Calculated properties

PBEsol ΔSCF on r2SCAN+rVV10 geometries run on bare monoclinic-phase ZrO2 (-111) substrate, surface Zr atom (bonded to 6 O, and to Cl of the adsorbate; 1.4 Å below the adsorbate-free surface's top heavy atom; one of 4 alike) beside intact adsorbed HfCl4, adsorbed at an areal density of 0.75/nm² (remark: its lab check passed, but had no case like this; partly dissociated, with a bond stretched by over 18%; less sure for a transition metal in a compound) finished: core-level Zr 3d5/2 binding-energy shift (relative to the substrate's own line) = -0.02 eV